DFT results

Formula  System  Method  Remark  Result
amorphous InGaZnO4 quenched at 3 K/ps  O atom (neighbours Ga at 1.81 Å (which has 3 O), Zn at 1.96 Å (4 O), In at 2.20 Å (5 O); 1.99 Å from the defect) at an O vacancy (charge +1; the missing O was bonded to 3 Ga; nearest metals Ga at 1.8 Å, Ga at 2.0 Å, Ga at 2.4 Å, Ga at 2.8 Å and Zn at 3.4 Å)  LAK on r²SCAN geometries  not checked against measurements; a learned potential made the glass; this form is never the stable one in HSE06  isotropic component of the ¹⁷O hyperfine tensor -32.9 MHz; principal ¹⁷O hyperfine coupling constant of smallest magnitude -18.0 MHz; principal value of A(¹⁷O) with the second-largest magnitude -18.7 MHz; largest-magnitude principal value of the ¹⁷O hyperfine tensor -62.0 MHz
amorphous SiO2 with a surface OH density of 4.1 nm⁻²  band of the rock of CH3 bonded to N (the lower in wavenumber of 2 such; 3 modes per cell) at the reacting site after the step O-H* + SiMe3(NMe2) → O-SiMe2(NMe2)* + CH4, slab model with a cell area of 1.5 nm²  rev-vdW-DF2  not checked against measurements; one small patch, and a learned potential made the glass; the product may have lower forms  integrated IR absorption intensity per cell, polarised along the surface normal 67 km/mol